We ran DFT-r2SCAN on NiPt3Al6 (space group P-3m1) and found that its average volume per atom is 15.4 Å³/atom.